DFT results

Within LDA, the (11-20) face of niccolite (NiAs) (7.3 Å film) is found to have an electronic density of states near the Fermi level (within about 0.4 eV) of 0.639 states/eV per atom.
Within r2SCAN, the point defect Zr_{Nb} (site 2 of 2) in NbMoN2 (#156) (1 in 8) is found to have a substitutional energy of -0.75 eV.
Within PBE+D3, a thin film exposing the (010) face of Si2N2O (about 8 Å thick, with Sb for the outermost N) is found to have an electron affinity χ of 2.67 eV.
Within PBEsol, ZnCd3Te4 (#215) (remark: doubtful) is found to have a direction-averaged optical dielectric constant of 9.555 and a zero-frequency electronic refractive index (directional average) of 3.091.
Within r²SCAN+D3(BJ), the point defect Ga_{Sn} in ZrSnS4 (#156) (1 in 4) (remark: doubtful: the moment doesn't fit the electron count, so bands are partly filled on this k-mesh) is found to have a M_tot per cell of 0.564 μ_B and a largest atomic spin magnetic moment of 0.057 μ_B.
Within LDA, the (010) surface of ZnAsS (Pnma) (5.5 Å film) is found to have a work function of 4.91 eV.
The point defect Ga_{Si} (next to 3 Ge, 2 Si and 5 W) in W3GeSi5 (#42) (1 in 15) was studied in PBE, where its lattice constant a equals 4.603 Å, its b lattice parameter equals 13.81 Å, its length of lattice vector c equals 7.981 Å, its doped-site bond distance d_avg, averaged over the 10 nearest neighbours equals 2.683 Å and its lattice volume change on a per-atom basis equals 0.721 %.
The (110) surface of GdLi (Pm-3m) (5.2 Å film) was studied in r²SCAN+D4, where its largest atomic spin magnetic moment equals 7.336 μ_B.
cubic CsO4Cl(110) (#216) (5.7 Å film) was studied in PBE0@PBE (remark: doubtful: the cells may differ in a second way, such as a distortion that only some of them made, so their differences needn't come from the stated change), where its calculated energy gap equals 7.75 eV.
The (11-20) surface of CuZnO2 (P3m1) (8.0 Å film) was studied in PBEsol, where its work function equals 5.66 eV.
ferroelectric LiTaO3(11-20) (#161) (5.1 Å film) was studied in LDA, where its VBM depth below vacuum equals 6.59 eV.
Within LDA, the (100) surface of LaCo2Ge2 (I4/mmm) (8.0 Å film) is found to have an electronic density of states near the Fermi level (within about 0.2 eV) of 0.706 states/eV per atom.